wurtzite InN [P63mc], P on N's site | HSE06 (remark: this charge state isn't settled) | distance from the P atom to its nearest neighbour, In (charge +1): 2.46 Å | displacement of the P atom from the lattice site (charge +1): 0.07 Å